Calculated properties

formula  functional  remark  energy barrier for the surface reaction from the adsorbed initial state [eV]
dissociation of adsorbed cyclo[CCCH2CH2CCHCH2CH] into cyclo[CCCH2CH2CCCH2CH]* and H* on Ru(0001)  optB88-vdW//rev-vdW-DF2  the same calculation in rev-vdW-DF2 missed its lab check  0.32
CH2C(O)CHC* → CHC(O)CHC* + H* on Mo(110)  r²SCAN+rVV10//rev-vdW-DF2  the same calculation in rev-vdW-DF2 missed its lab check  0.86